First-principles data

BaMg6Ge2 in P4/mmm; DFT-r2SCAN; bulk modulus K 44 GPa
orthorhombic LaMgB₃O₇ in #67; DFT-r2SCAN; bulk modulus K 198 GPa
tetragonal Pd₂CuIn in #139; DFT-r2SCAN; bulk modulus K 154 GPa
Rb2Hg3Se4 in Ibam; r2SCAN+rVV10; bulk modulus K 26 GPa
tetragonal CrCoPt₂ in #123; DFT-r2SCAN; bulk modulus K 198 GPa
monoclinic Sc₅SiSe₅ in #12; DFT-r2SCAN; bulk modulus K 73 GPa
triclinic Na₂Ni(C₃H₂O₃N₃)₄·6H₂O in #2; r2SCAN+rVV10; bulk modulus K 17 GPa
trigonal RbInSb in #164; r2SCAN+rVV10; bulk modulus K 11 GPa
triclinic ordered Zr₀.₇₅Ti₀.₂₅O₂ in #1; r2SCAN+rVV10; bulk modulus K 202 GPa
stannite Cu₂HgSnS₄; r2SCAN+rVV10; bulk modulus K 75 GPa
cubic Sr₃InO in #221; DFT-r2SCAN; bulk modulus K 43 GPa
orthorhombic Ga₂SiSe in #33; DFT-r2SCAN; bulk modulus K 63 GPa
Ni2Te in P-3m1; r2SCAN+rVV10; bulk modulus K 60 GPa
CdSnSbP in I212121; r2SCAN+rVV10; bulk modulus K 53 GPa
hexagonal Al₃BC₃ in #194; DFT-r2SCAN; bulk modulus K 159 GPa [observed: Al3BC3 (phase not stated): bulk modulus 123 GPa (ceramic)]
BaMn3O6 in C2/m; r2SCAN+U; bulk modulus K 134 GPa
cubic Er₃Ni₆Si₂ in #229; DFT-r2SCAN; bulk modulus K 135 GPa
trigonal nickel hexachlorostannate in #163; r2SCAN+U+rVV10; bulk modulus K 21 GPa
orthorhombic LaCuGa₂ in #63; DFT-r2SCAN; bulk modulus K 83 GPa
tetragonal YMg₄Pd₂ in #136; DFT-r2SCAN; bulk modulus K 64 GPa
VPd in P4/mmm; DFT-PBEsol; bulk modulus K 223 GPa
orthorhombic TiSe₅ in #63; r2SCAN+D4; bulk modulus K 30 GPa
La31Cr in Pm-3m; DFT-r2SCAN; bulk modulus K 19 GPa
LiMgIrGa in F-43m; DFT-r2SCAN; bulk modulus K 114 GPa